Simulation summary

Formula & Case & Functional & Remark & Result \\
\hline
amorphous InGaZnO4 (cooled at 270 K/ps) & O atom (bonded to 2 Ga and 2 Zn; 3.93 Å from the defect) at an O vacancy (charge +2; the missing O was bonded to 2 In, 1 Ga and 1 Zn; nearest metals In at 2.3 Å, Zn at 2.5 Å, In at 3.0 Å, Ga at 3.3 Å and Ga at 3.4 Å) & r2SCAN & such values missed their lab check; a learned potential made the glass; includes a lasting rearrangement of the glass & electric quadrupole coupling constant C_Q of the O-17 nucleus 3.31 MHz; EFG asymmetry parameter η 0.28 \\
amorphous In-Ga-Zn oxide (In:Ga:Zn = 1:2:1) & O atom (bonded to 2 In and 1 Ga; 3.37 Å from the defect) at an O vacancy (charge 0; the missing O was bonded to 1 In and 2 Ga; nearest metals In at 1.6 Å, Ga at 1.7 Å, Ga at 2.1 Å, Ga at 3.5 Å and Ga at 3.7 Å) & HSE06 on r²SCAN geometries & such values missed their lab check; a learned potential made the glass & electric quadrupole coupling constant C_Q of the O-17 nucleus 5.18 MHz \\
amorphous In-Zn oxide (In:Zn = 1:1) & O atom (bonded to 2 In and 2 Zn; 3.27 Å from the defect) (the lower in coupling of 2 such) at an O vacancy holding one H (charge +1; as H on metal; the missing O was bonded to 3 In and 1 Zn; nearest metals In at 2.0 Å, In at 2.3 Å, In at 2.5 Å, Zn at 2.6 Å and Zn at 2.6 Å) & r2SCAN & such values missed their lab check; a learned potential made the glass; the sign means little, as η is near 1 & electric quadrupole coupling constant C_Q of the O-17 nucleus 1.77 MHz; EFG asymmetry parameter η 0.97 \\
amorphous In-Ga-Zn-O (In:Ga:Zn = 1:1:4) & O atom (neighbours Ga at 1.81 Å (which has 4 O), Zn at 1.94 Å (4 O), Ga at 1.98 Å (4 O); 2.94 Å from the defect) at an O vacancy (charge 0; the missing O was bonded to 1 In, 1 Ga and 2 Zn; nearest metals Ga at 1.6 Å, Zn at 1.7 Å, In at 2.4 Å, Zn at 2.6 Å and Zn at 3.3 Å) & r2SCAN & such values missed their lab check; a learned potential made the glass & electric quadrupole coupling constant C_Q of the O-17 nucleus 4.92 MHz; EFG asymmetry parameter η 0.33 \\
amorphous In-Ga-Zn oxide (In:Ga:Zn = 4:2:3) & O atom (bonded to 2 In and 1 Ga; 3.39 Å from the defect) at an O vacancy holding two H (charge +2; as one H on metal and a hydroxyl; the missing O was bonded to 3 In; nearest metals In at 2.1 Å, In at 2.5 Å, Zn at 2.8 Å, In at 2.9 Å and Zn at 3.4 Å) & r2SCAN & such values missed their lab check; a learned potential made the glass & electric quadrupole coupling constant C_Q of the O-17 nucleus 3.65 MHz; EFG asymmetry parameter η 0.15 \\
amorphous In-Ga-Zn-O (In:Ga:Zn = 2:1:1) & O atom (bonded to 3 In and 1 Ga; 3.57 Å from the defect) at interstitial H (charge +1; as a hydroxyl; nearest metals Ga at 2.4 Å, In at 2.7 Å, In at 2.8 Å, Ga at 2.9 Å and Zn at 3.0 Å) & HSE06 on r²SCAN geometries & such values missed their lab check; a learned potential made the glass & electric quadrupole coupling constant C_Q of the O-17 nucleus 4.02 MHz \\
amorphous In-Ga-O with In:Ga = 1:1 & O atom (bonded to 2 In and 1 Ga; 2.56 Å from the defect) at an O vacancy (charge 0; the missing O was bonded to 1 In and 3 Ga; nearest metals In at 1.5 Å, Ga at 1.6 Å, Ga at 2.7 Å, Ga at 2.7 Å and Ga at 3.1 Å) & r2SCAN & such values missed their lab check; a learned potential made the glass; includes a lasting rearrangement of the glass & electric quadrupole coupling constant C_Q of the O-17 nucleus 5.81 MHz; EFG asymmetry parameter η 0.06 \\
amorphous In-Ga-Zn-O (In:Ga:Zn = 1:4:1) & O atom (bonded to 1 In, 1 Ga and 2 Zn; 3.36 Å from the defect) at an O vacancy holding one H (charge -1; as H on metal; the missing O was bonded to 3 Ga; nearest metals Ga at 1.5 Å, Ga at 1.6 Å, Ga at 2.1 Å, Ga at 2.7 Å and Ga at 3.4 Å) & HSE06 on r²SCAN geometries & such values missed their lab check; a learned potential made the glass; metals trap two of the electrons, and in HSE06 such forms are almost never as stable as charge +1 & electric quadrupole coupling constant C_Q of the O-17 nucleus -2.06 MHz \\
amorphous In-Zn-O with In:Zn = 5:1 & O atom (bonded to 4 In; 3.02 Å from the defect) at interstitial H (charge -1; as H on metal; nearest metals In at 2.0 Å, In at 2.0 Å, In at 2.7 Å, In at 3.1 Å and In at 3.2 Å) & r2SCAN & such values missed their lab check; a learned potential made the glass; usually not the lowest form at this charge; includes a lasting rearrangement of the glass & electric quadrupole coupling constant C_Q of the O-17 nucleus 1.86 MHz; EFG asymmetry parameter η 0.37 \\
amorphous In-Zn oxide (In:Zn = 1:3) & O atom (neighbours In at 2.10 Å (which has 5 O), Zn at 2.14 Å (4 O), In at 2.16 Å (5 O), In at 2.20 Å (6 O); 2.87 Å from the defect) at an O vacancy holding one H (charge +1; as H on metal; the missing O was bonded to 2 In and 2 Zn; nearest metals In at 2.1 Å, Zn at 2.2 Å, In at 2.5 Å, Zn at 2.7 Å and Zn at 2.7 Å) & LAK on r²SCAN geometries & such values missed their lab check; a learned potential made the glass & electric quadrupole coupling constant C_Q of the O-17 nucleus 3.02 MHz; EFG asymmetry parameter η 0.62 \\
amorphous In-Ga-Zn oxide (In:Ga:Zn = 2:2:1) & O atom (bonded to 1 In and 3 Ga at 1.86 to 2.29 Å), defect-free, quenched sample 1 & LAK on r²SCAN geometries & such values missed their lab check; a learned potential made the glass & electric quadrupole coupling constant C_Q of the O-17 nucleus -1.66 MHz \\
amorphous Ga-Zn-O with Ga:Zn = 1:5 & O atom (bonded to 3 Zn; 2.98 Å from the defect) at an O vacancy (charge +2; the missing O was bonded to 4 Zn; nearest metals Zn at 2.1 Å, Zn at 2.3 Å, Zn at 2.3 Å, Zn at 2.4 Å and Zn at 2.9 Å) & LAK on r²SCAN geometries & such values missed their lab check; a learned potential made the glass & electric quadrupole coupling constant C_Q of the O-17 nucleus 5.01 MHz \\
amorphous form of In$_2$O$_3$ & O atom (bonded to 4 In; 2.59 Å from the defect) at an O vacancy holding two H (charge +2; as one H on metal and a hydroxyl; the missing O was bonded to 4 In; nearest metals In at 2.0 Å, In at 2.3 Å, In at 2.4 Å, In at 3.0 Å and In at 3.7 Å) & LAK on r²SCAN geometries & such values missed their lab check; a learned potential made the glass & electric quadrupole coupling constant C_Q of the O-17 nucleus -2.93 MHz \\
amorphous In-Ga-Zn-O (In:Ga:Zn = 10:1:1) & O atom (bonded to 3 In and 1 Zn; 2.56 Å from the defect) at an O vacancy holding one H (charge -1; as H on metal; the missing O was bonded to 3 In; nearest metals In at 2.1 Å, In at 2.1 Å, In at 3.1 Å, In at 3.6 Å and Ga at 3.7 Å) & HSE06 on r²SCAN geometries & such values missed their lab check; a learned potential made the glass; it may ionize in a larger cell; metals trap two of the electrons, and in HSE06 such forms are almost never as stable as charge +1; includes a lasting rearrangement of the glass & electric quadrupole coupling constant C_Q of the O-17 nucleus -0.77 MHz \\
amorphous In-Ga-Zn-O (In:Ga:Zn = 3:1:2) & O atom (bonded to 3 In and 1 Zn at 2.04 to 2.25 Å), defect-free quenched configuration #2 & r²SCAN with semicore states & such values missed their lab check; a learned potential made the glass & electric quadrupole coupling constant C_Q of the O-17 nucleus -2.74 MHz \\
amorphous In-Ga-Zn oxide (In:Ga:Zn = 1:3:2) & O atom (bonded to 2 Ga and 1 Zn; 3.90 Å from the defect) at interstitial H (charge +1; as a hydroxyl; nearest metals Ga at 2.3 Å, Zn at 2.4 Å, Ga at 3.3 Å, Zn at 3.3 Å and Zn at 3.4 Å) & r2SCAN & such values missed their lab check; a learned potential made the glass & electric quadrupole coupling constant C_Q of the O-17 nucleus 3.91 MHz; EFG asymmetry parameter η 0.26 \\
amorphous In-Zn-O with In:Zn = 2:1 & O atom (bonded to 4 In; 3.12 Å from the defect) at an O vacancy holding two H (charge 0; as two H on metals; the missing O was bonded to 4 In; nearest metals In at 2.1 Å, In at 2.2 Å, In at 2.7 Å, In at 3.0 Å and In at 3.5 Å) & r2SCAN & such values missed their lab check; a learned potential made the glass; the structure isn't a minimum in HSE06 & electric quadrupole coupling constant C_Q of the O-17 nucleus 1.93 MHz; EFG asymmetry parameter η 0.74 \\
amorphous In-Ga-Zn-O (In:Ga:Zn = 3:1:1) & O atom (bonded to 3 In and 1 Ga at 1.87 to 2.35 Å), defect-free quenched configuration #4 & LAK on r²SCAN geometries & such values missed their lab check; a learned potential made the glass & electric quadrupole coupling constant C_Q of the O-17 nucleus -2.79 MHz \\
amorphous In-Ga-Zn oxide (In:Ga:Zn = 1:1:2) & O atom (neighbours Zn at 1.88 Å (which has 3 O), Zn at 1.93 Å (5 O), Zn at 1.94 Å (4 O); 3.32 Å from the defect) at an O vacancy (charge 0; the missing O was bonded to 2 In and 2 Zn; nearest metals Zn at 1.7 Å, In at 2.0 Å, In at 2.1 Å, Zn at 2.4 Å and In at 3.2 Å) & LAK on r²SCAN geometries & such values missed their lab check; a learned potential made the glass & electric quadrupole coupling constant C_Q of the O-17 nucleus 3.60 MHz; EFG asymmetry parameter η 0.42 \\
amorphous In-Ga-O with In:Ga = 1:2 & O atom (bonded to 2 In and 2 Ga at 1.92 to 2.40 Å), defect-free quenched configuration #2 & LAK on r²SCAN geometries & such values missed their lab check; a learned potential made the glass & electric quadrupole coupling constant C_Q of the O-17 nucleus 1.69 MHz \\